DFT results

| compound | symmetry | system | functional | calculated largest E$_{g}$ near the Fermi energy [eV] | calculated E$_{LUMO}$ − E$_{HOMO}$ [eV] | total magnetic moment per cell [Bohr magnetons] | maximum atom-resolved spin moment [Bohr magnetons] |
|---|---|---|---|---|---|---|---|
| SeS2 | P1 | Sb substituting for Se (site 1 of 2), 1 in 12 | HSE03 | 1.195 | 1.195 | 1 | 0.331 |